1. Sn2SiGe3 (P3m1): optB86b-vdW E_form 0.09 eV per atom
2. KInSi (P-6m2): hybrid DFT (HSE06) (remark: doubtful: it includes the strain energy of another functional's geometry) E_form -0.02 eV per atom
3. M'-lutetium tantalate: DFT (PBEsol) E_form -3.32 eV per atom
4. ZrSn2S2Se4 (C2/m): r2SCAN+rVV10 E_form -0.82 eV per atom
5. Cs2ThBr6 (P-3m1): r2SCAN+D4 E_form -2.27 eV per atom
6. Al3GaN2AsP (Cm): vdW-DF-cx (remark: doubtful: it includes the strain energy of another functional's geometry) E_form -0.66 eV per atom
7. InSbS4 (I-4): PET-OMat-S (machine-learned potential) E_form -0.23 eV per atom
8. LiGaSeS (I212121): WC E_form -0.96 eV per atom